Simulation summary

r²SCAN run on phosphorus solute at the Σ11[1-10](113) symmetrical tilt grain boundary in face-centered cubic copper, substituting on the most compressed Cu site, one solute atom per 0.85 nm² (remark: this method missed its lab check) finished: solute segregation energy, referenced to a substitutional site in bulk Cu (negative values favour segregation) = 0.00 eV